Computed values

When the surface step OH* -> H* + O* on MnP-type RhSi (011), Si-terminated, in the b < a < c axis setting is calculated with harmonic transition-state theory on r2SCAN+rVV10//rev-vdW-DF2 (remark: the same calculation in rev-vdW-DF2 missed its lab check on barriers), the 200 °C forward rate constant, log10(k/s⁻¹) is -3.4, the 300 °C forward rate constant, log10(k/s⁻¹) is -0.6, the 400 °C forward rate constant, log10(k/s⁻¹) is 1.4 and the log10 of the site-normalized backward rate constant in s⁻¹ at unit coverages, 300 °C is 9.2. We ran r2SCAN on r2SCAN+rVV10 geometries on a surface Ti atom (bonded to 5 N, and to C of the adsorbate; level with the adsorbate-free surface's top heavy atom) beside intact adsorbed 1,3-dimethylimidazol-2-ylidene on pristine TiN(100) (coverage 0.86 per nm²) and found that its ground-state QTAIM charge of Ti is 1.87 e. We ran HISS + one-dimensional multiphonon theory with HSE06 coupling on the point defect V_N in wurtzite GaN (net spin 0 μB at charge +3 and 1 μB at charge +2) (remark: one charge is never the lowest (negative U); from an extrapolated curve; other routes probably dominate; such values missed their lab check badly, and real capture can be far faster) and found that its direct non-radiative multiphonon capture cross-section for electrons at 300 K, defect initially in charge state +3 is 1.9e-24 cm². When Te adatom on a freestanding 2H-WS2 monolayer is calculated with rev-vdW-DF2 (remark: not checked against measurements), the ΔEf (q = 0, solid Te reference) is 1.57 eV. When the gas-phase reaction Sn(NEt2)4 + HF → SnF(NEt2)3 + HNEt2 is calculated with ωB97M-V//PBE0-D3(BJ) (remark: not checked against measurements; the reactants first form a complex; the barrier from the reactants' complex may be much higher), the enthalpy of activation, ΔH‡, at T = 298 K for a single step, with separated reactants as the zero of enthalpy is -53.0 kJ mol⁻¹, the apparent Gibbs free energy barrier of the single step at 298 K and 1 bar, relative to infinitely separated reactants is -5 kJ mol⁻¹, the apparent Gibbs free energy barrier of the single step at 500 K and 1 bar, relative to infinitely separated reactants is 28 kJ mol⁻¹ and the apparent Gibbs free energy barrier of the single step at 700 K and 1 bar, relative to infinitely separated reactants is 60 kJ mol⁻¹. We ran PBE0-D3(BJ)//ωB97X-D3(BJ) on the appearance of Cl⁺ from gaseous HOCl under electron impact (co-products: OH + 2 e⁻) (remark: not checked against measurements) and found that its thermodynamic threshold energy at 0 K is 15.29 eV. When an N dangling bond (backed by three Ga) near the interface of Al2O3 on GaN(0001) (1.1 Å into the GaN from interface 2, the N face, (000-1), of GaN against Al2O3, total charge 0, reaction: N• + H2 → N-H + H) is calculated with HSE (remark: one path at one site in one model; the start was held apart, and is no minimum; the released atom ends up bonded, not free; not checked against measurements), the IS energy referenced to the separated reactants, neutral dangling bond and gas-phase H2 is 0.68 eV. When the reaction Ru(tmm)(CO)3 → Ru(tmm)(CO)2* + CO* (Ru(tmm)(CO)3 = tricarbonyl(trimethylenemethane)ruthenium) at a full inhibitor layer of aniline (bound by aniline → C6H6N* + H*; 2.7 per nm²), less one molecule per cell, on clean NiSi(010) (Pnma setting, b the shortest axis) (1.13 nm² cell) is calculated with r2SCAN+rVV10 (remark: not checked against measurements; other bonds change too; the slab has a lower form; the top may be a constrained point on the way into the layer), the transition-state energy relative to the separated reactants is -0.02 eV and the change in transition-state energy on inhibition, inhibited minus uninhibited, most favourable site on each surface is 1.46 eV. We ran optB88-vdW//PBE0-D3(BJ) on the gas-phase reaction Si(CH3)3(OH) → Si(CH3)2(O) + CH4 (remark: the same calculation in ωB97M-V missed its lab check on main-group barriers) and found that its activation enthalpy at 298 K (one step) is 235.6 kJ mol⁻¹. We ran HSE06//r2SCAN+rVV10 on the reaction HCl(g) → HCl(surface, split or whole) on originally adsorbate-free amorphous HfO2 following an uptake of 0.8 HCl per nm² (1.20 nm² cell) (remark: not checked against measurements; one patch of a glass that a learned potential made) and found that its average reaction energy from zero to this coverage is -2.46 eV. We ran scalar-relativistic r2SCAN on an isolated neutral Si–Cd atom pair (lowest electronic state found, spin-unrestricted) and found that its expectation value of S² at a separation of 0.2 Å is 2.01, its expectation value of S² at a separation of 0.25 Å is 2.01, its expectation value of S² at a separation of 0.3 Å is 2.01, its expectation value of S² at a separation of 0.35 Å is 0.00, its expectation value of S² at a separation of 0.4 Å is 0.00 and its expectation value of S² at a separation of 0.45 Å is 0.00. When an O atom (neighbours Zn at 2.02 Å (which has 4 O), Zn at 2.04 Å (4 O), In at 2.18 Å (5 O), In at 2.21 Å (6 O)) in amorphous multicomponent oxide with In, Ga and Zn cations in a mole ratio of 5:1:3 (defect-free, quenched sample 3) is calculated with HSE06 ΔSCF on r2SCAN geometries (remark: not checked against measurements; a learned potential made the glass), the O 1s core-level binding energy shift relative to the O average in the defect-free film is 0.19 eV. When a Ga atom (bonded to 4 O; 3.91 Å from the defect) at an O vacancy holding two H (charge +2; as one H on metal and a hydroxyl; the missing O was bonded to 1 In and 2 Ga; nearest metals Ga at 1.8 Å, Ga at 1.9 Å, In at 2.4 Å, Ga at 3.4 Å and In at 3.8 Å) in amorphous In-Ga-O with In:Ga = 1:1 is calculated with HSE06 on r2SCAN geometries (remark: such values missed their lab check; a learned potential made the glass), the C_Q(⁷¹Ga) is 25.8 MHz. We ran rev-vdW-DF2//r2SCAN+rVV10 on the reaction [C4H11O3Si]* + Mo(CO)6 → [C4H11O3Si]Mo(CO)5* + CO at a full inhibitor layer of butyltrihydroxysilane (bound by Si(nBu)(OH)3 + NH2* → SiC4H11O3* + NH3; 3.4 per nm²), less one molecule per cell, on amorphous Si3N4 with 4.3 NH2 and 4.3 NH per nm² (1.16 nm² cell) (remark: not checked against measurements; its edge-sharing tetrahedra may be unusually reactive; one patch of a glass that a learned potential made; the reference layer relaxed to a lower form; the slab has a lower form) and found that its reaction energy before product desorption, relative to the separated reactants is 0.24 eV. When a Zn atom (bonded to 4 O; 2.92 Å from the defect) at an O vacancy (charge +2; the missing O was bonded to 1 In and 3 Zn; nearest metals Zn at 1.9 Å, Zn at 2.1 Å, In at 2.6 Å, Zn at 2.9 Å and Ga at 3.3 Å) in amorphous InGaZnO4 generated with a cooling rate of 270 K/ps is calculated with r²SCAN (remark: such values missed their lab check; a learned potential made the glass; includes a lasting rearrangement of the glass), the C_Q (e²qQ/h) of ⁶⁷Zn is 21.2 MHz and the electric field gradient asymmetry parameter is 0.88. We ran LC-ωPBE-D3(BJ)/SMD//B3LYP-D4 on aqueous-phase silicon–oxygen bond cleavage by H3PO4 in hydrogen silsesquioxane modeled as the SiH(OSiH3)2–OSiH3 cluster (3 further explicit waters, etchant at 1 mol/L, associative path) (remark: this method missed its lab check; the change with temperature is unreliable) and found that its per-bond log10 TST rate (rate in s⁻¹) for 1 M etchant at T = 80 °C is -0.5 and its per-bond log10 TST rate (rate in s⁻¹) for 1 M etchant at T = 160 °C is -0.1. We ran PBE0-D3(BJ)//ωB97X-D3(BJ) on e + InCl3(THF) → InCl3⁻ + THF (dissociative attachment, gas phase) (thf: tetrahydrofuran) (remark: not checked against measurements) and found that its thermodynamic threshold energy at 0 K is -1.34 eV. We ran B2GP-PLYP-D3(BJ)//ωB97X-D3(BJ) on gaseous FeCl (name: iron monochloride) (remark: not checked against measurements; a ground state's spin is unsure) and found that its ionisation energy (vertical) is 8.11 eV, its ionization energy (adiabatic) is 7.99 eV, its vertical EA is 1.44 eV and its EA_ad is 1.50 eV. When an unsaturated bond on a Ga atom bonded to three N atoms, close to the interface of SiO2 on the polar faces of Al0.25Ga0.75N (0.6 Å into the Al0.25Ga0.75N from interface 1, the metal face, (0001), of Al0.25Ga0.75N against SiO2, total charge +1, reaction: Ga-H + H on an anion → bare Ga + H2) is calculated with r²SCAN (remark: one path at one site in one model; not checked against measurements), the backward barrier is 0.07 eV. We ran PBE0-D3(BJ) on gaseous Mo(iPrCp)2H2 and found that its μ is 1.00 D, its energy of the highest occupied molecular orbital is -4.84 eV, its theoretical ΔE_HOMO-LUMO is 4.55 eV, its zero-point correction is 930.6 kJ mol⁻¹, its absolute entropy at 298 K (standard state) is 550 J/(mol K) and its harmonic frequency of the strongest IR band is 3126 cm^-1. We ran CCSD(T)//PBE0-D3(BJ) on the gas-phase reaction vtms → SiH(CH3)3 + C2H2 (vtms: vinyltrimethylsilane, SiC5H12) (remark: not checked against measurements) and found that its ΔrH(298 K) is 174.9 kJ mol⁻¹. We ran B2GP-PLYP-D3(BJ)//ωB97X-D3(BJ) on the gas-phase dissociative electron attachment e⁻ + PbOF2 → PbOF + F⁻ (remark: not checked against measurements) and found that its thermodynamic threshold energy at 0 K is -1.17 eV. When the gas-phase reaction ZrCp(NMe2)3 → ZrCpH(NMe2)2 + MeN=CH2 is calculated with PBE0-D3(BJ), the absolute value of the TS imaginary frequency is 138 cm^-1, the d(C-H) of the breaking bond in the transition state is 2.201 Å, the d(Zr-N) of the breaking bond in the transition state is 2.713 Å and the forming Zr-H bond length in the transition state is 1.941 Å. We ran RPBE//rev-vdW-DF2 on the reaction Ru(Me-amd)(CO)* → Ru(CO)* + Me-amd* on Ru(0001) precovered with 9.8 O per nm² (1.02 nm² cell, Me-amd: N,N'-dimethylacetamidinate) (remark: DFT didn't follow the whole path) and found that its transition-state energy relative to the adsorbed reactant is 2.15 eV and its reverse Ea relative to isolated adsorbed products is 1.36 eV. We ran r²SCAN on ZnO (space group P6_3mc) doped with 8.8×10²⁰ cm⁻³ of H replacing 2.08% of the O atoms (periodic array of neutral dopants, at the undoped r2SCAN lattice, site symmetry 3m, no spin-orbit coupling) (remark: the same calculation in HSE06 missed its lab check; another form is close in energy, and other methods may prefer it) and found that its theoretical Δ(EC − EV) on doping for the host-like band edges is 0.172 eV. When the reaction Ir(Cp)* → Ir* + (Cp)* on Ir(111) precovered with 5.8 O per nm² (1.03 nm² cell) is calculated with RPBE//rev-vdW-DF2 (remark: this method puts whole depositions too far uphill), the reaction energy at infinite separation of the adsorbed species is 1.03 eV. We ran r2SCAN+rVV10 on TiO2(110) (rutile, initially clean) following 1:2 O-to-F exchange of 2.6 O/nm² (1.15 nm² cell) (remark: sensitive to the slab's thickness) and found that its mean Bader charge per added fluorine atom bonded to 2 Ti is -0.71 e and its average F–Ti distance for added F with 2 bonded Ti neighbours is 1.982 Å. We ran r²SCAN on wz-AlN with La on 8.33% of all cation sites, added plane by plane to adjacent (0001) layers (stress-free, Al44La4N48 cell, single domain) (remark: not checked against measurements) and found that its elastic stiffness constant C11 is 337 GPa, its elastic stiffness constant C12 is 127 GPa, its elastic stiffness constant C13 is 106 GPa, its elastic stiffness constant C33 is 324 GPa and its elastic stiffness constant C44 is 86 GPa. When the reaction BN* → B* + N* on Si-terminated TaSi2(10-12) is calculated with harmonic transition-state theory on optB88-vdW//rev-vdW-DF2 (remark: the same calculation in rev-vdW-DF2 missed its lab check on barriers; the surface itself rearranges), the log10 of the site-normalized backward rate constant in s⁻¹ at unit coverages, 300 °C is 3.6. When a short-circuited CoSi2(001)/Hf0.5Zr0.5O2(001)/CoSi2(001) capacitor with a ferroelectric Pca2_1 film and Co-terminated electrodes (8 cation planes thick, ordered alloy, fluorite-type CoSi2 strained to fit the film, abrupt single-domain model, polarization counted from cubic fluorite) is calculated with LDA on r2SCAN+rVV10 geometries (remark: the same calculation in HSE06 missed its lab check; the electrode is strained by up to 5.1%), the Φn (P pointing away from the interface) is 1.35 eV, the electron barrier height for polarization directed toward the interface is 2.39 eV, the Schottky barrier for holes ΦBp (P away from the contact) is 2.66 eV and the hole barrier height for polarization directed toward the interface is 1.62 eV. When the reaction of the SiO2 model cluster Si(OH)2F-OSi(OH)3 with two molecules of HF in water that breaks the Si–O bond (3 further explicit waters, etchant at 1 mol/L, its parts already together, associative path) is calculated with ωB97M-V/C-PCM//B3LYP-D4 (remark: this method missed its lab check; the change with temperature is unreliable), the common logarithm of the transition-state theory (TST) rate per bond per second with 1 molar pre-associated etchant at 80 °C is 3.5. We ran optB88-vdW//r2SCAN+rVV10 on the reaction O-H* + Ru(acac)3 → O-Ru(acac)2* + Hacac (Ru(acac)3 = tris(acetylacetonato)ruthenium) at a full inhibitor layer of bis(dimethylamino)dimethylsilane (bound by SiMe2(NMe2)2 + H* → SiC4H12N* + C2H7N; 0.7 per nm²) on methylated amorphous SiO2 (a model of SiOCH), with 2.8 Si-CH3 and 1.4 OH per nm² (1.45 nm² cell) (remark: not checked against measurements; one patch of a glass that a learned potential made; the slab may have a lower form) and found that its transition-state energy relative to the separated reactants is 1.06 eV, its reaction energy before product desorption, relative to the separated reactants is 0.60 eV and its ΔEr for non-interacting reactants going to non-interacting products is 1.27 eV.